uncovered (111) face of iridium, surface Ir atom (bonded to H and 9 Ir; 0.1 Å above the adsorbate-free surface's top heavy atom) beside reacted HBr (split into Br (on Ir) and H (on Ir)), coverage = 0.98/nm2 | r2SCAN+rVV10 (remark: other products may be lower) | bond length d(Ir-H) 1.59 Å | length of the shortest iridium–iridium bond 2.69 Å | upper end of the Ir–Ir bond-length range 2.75 Å